{"formula": "SiI2CH3* → SiICH3* + I* elementary reaction on Si-terminated ZrSi2 ((021) facet, axes c < a < b)", "xc": "r²SCAN+rVV10//rev-vdW-DF2", "remark": "not checked against measurements", "ΔE_rxn (species adsorbed separately) [eV]": -0.92}
{"formula": "amorphous Si4O5N2", "case": "reaction Si-N + HBr → Si-Br + H-N of one molecule with one Si-N bond, at one 1.73 Å bond picked as typical, with the attacked Si bonded to 2 O and 2 N, and the leaving N to 3 Si at angles of 123° and 125° to the bond", "xc": "r²SCAN+rVV10", "remark": "this method missed its lab check on reaction energies; a learned potential made the glass; the attacked bond doesn't fully break", "E(product) − E(empty glass) − E(free molecule) [eV]": 0.55}
{"formula": "CH3OH(ads) → CH3O(ads) + H(ads) on Ru(0001) at an O precoverage of 11.8 nm⁻²", "case": "1.02 nm² cell", "xc": "rev-vdW-DF2", "remark": "not checked against measurements", "ΔE_rxn (species adsorbed separately) [eV]": 0.40}
{"formula": "AlH(CH3)I* → AlH(CH3)* + I* step on the (001) face of Al/Cu-terminated η2-CuAl, indexed with b < c < a", "xc": "r²SCAN+rVV10//rev-vdW-DF2", "remark": "this method puts whole depositions too far uphill", "ΔE_rxn (species adsorbed separately) [eV]": 0.04}
{"formula": "otherwise hydrogen-covered InN(000-1) surface", "case": "reaction CH3* + H* → CH4(g) (recombinative desorption) at two neighbouring top atoms (N-CH3 and N-H), H on three top atoms in four, 1.30 nm² cell", "xc": "RPBE//r²SCAN+rVV10", "remark": "not checked against measurements; its electronic state is in doubt", "reaction energy with products still adsorbed [eV]": 3.16, "E_des (product) [eV]": -0.07}
{"formula": "reaction AlH(iPr-amd)* → AlH* + iPr-amd* on Al-terminated Ni2Al3(10-11)", "case": "iPr-amd: N,N'-diisopropylacetamidinate", "xc": "r²SCAN+rVV10//rev-vdW-DF2", "remark": "this method puts whole depositions too far uphill", "ΔE_rxn (species adsorbed separately) [eV]": -0.12}
{"formula": "H/Si(100)-(2×1) with H-Si-Si-H dimers", "case": "etch step F2(g) → F (on the site's neighbour Si) + F (on the site's own Si), with the surface's Si-Si parted (the first reaction of F2 near the Si-Si dimer bond of (*Si)2(*SiH)SiH; doped with As; As in place of a subsurface Si, two bonds from the site), 1.18 nm² cell", "xc": "r²SCAN+rVV10", "remark": "not checked against measurements; a state is metallic, and so sensitive to the k-mesh; for very heavy doping, and the dopant's effect is uncertain by about 0.1 eV", "energy of reaction (infinitely separated reactants to product) [eV]": -6.82}
{"formula": "the reaction AlH(CH3)2* → Al(CH3)2* + H* on Al/Co-terminated CoAl(110) precovered with 6.6 Cl per nm²", "case": "0.91 nm² cell", "xc": "optB88-vdW//rev-vdW-DF2", "remark": "this method puts whole depositions too far uphill", "ΔE_rxn (species adsorbed separately) [eV]": -0.31}
{"formula": "bond-breaking step that turns adsorbed AlClF into adsorbed AlF plus chlorine adatom on Al/Ru-terminated RuAl(110)", "xc": "RPBE//rev-vdW-DF2", "remark": "this method puts whole depositions too far uphill", "ΔE_rxn (species adsorbed separately) [eV]": -0.02}
{"formula": "monoclinic HfO2(-111), hydroxylated with 2.3 nm⁻² terminal OH, 2.3 nm⁻² bridging OH and 2.3 nm⁻² H2O", "case": "reaction O-H* + AlMe2(OiPr) → O-AlMe(OiPr)* + CH4 (first ligand exchange), 1.31 nm² cell", "xc": "RPBE//r²SCAN+rVV10", "remark": "not checked against measurements", "reaction energy from separated reactants to separated products [eV]": -2.36, "E(separated products, best site found) − E(separated reactants) [eV]": -2.32, "reaction energy to the adsorbed product state, referenced to the separated reactants, before desorption [eV]": -2.21, "E_des (product) [eV]": -0.16}
{"formula": "β-Si3N4(0001) with NH2 and NH coverages of 6.0 and 6.0 nm⁻²", "case": "etch step (*N)2(*NH)Ge(NH2) + HCl(g) → (*N)2(*NH)GeCl + NH3(g) (HCl replacing NH2; Ge in place of the reacting Si atom), 1.50 nm² cell", "xc": "HSE06-D3(BJ)//r²SCAN+rVV10", "remark": "not checked against measurements", "reaction energy from separated reactants to separated products [eV]": -0.69, "E(adsorbed products) − E(separated reactants) [eV]": -0.95, "energy required to desorb the volatile reaction product [eV]": 0.26}
{"formula": "surface reaction Si(CH3)3(N(C(CH3)(NCH3))(CH3))(a) → Si(CH3)2(N(C(CH3)(NCH3))(CH3))(a) + CH3(a) on Co(0001)", "xc": "rev-vdW-DF2", "remark": "not checked against measurements", "ΔE_rxn (species adsorbed separately) [eV]": -0.78}